Simulation summary

Formula  Symmetry  Case  Method  Remark  Result
baddeleyite (ZrO₂)  -  complex of a Zr-site vacancy and a Ti-for-Zr substitution  DFT-HSE06  the host may rearrange around Ti_Zr–v_Zr(0); Ti_Zr–v_Zr can rearrange into a lower defect  metastable ε(−/0) − Ev 1.98 eV; metastable Ec − ε(−/0) 3.22 eV
NbTe₂  Fmm2  -  r²SCAN+rVV10  -  IE (monolayer) 5.19 eV; electron affinity of an isolated layer 5.10 eV; net magnetisation M of the isolated layer 1 μB per formula unit; geometric thickness of one layer (without vdW radii) 3.66 angstrom; interlayer d-spacing of the bulk 7.09 angstrom; closest atomic contact between neighboring layers 3.91 angstrom
β-Li3TaO4  C2/c  (110) surface, ending in Li2O2 over Li, from the bulk band edges  DFT-HSE06  -  electron affinity χ 0.73 eV
CaO₂  C2/c  (110) surface, outermost layer CaO, subsurface 2 O  DFT-r2SCAN  -  change in distance of the outermost O atoms from the slab midplane on relaxation 0.03 angstrom; change in distance of the outermost Ca atoms from the slab midplane on relaxation -0.07 angstrom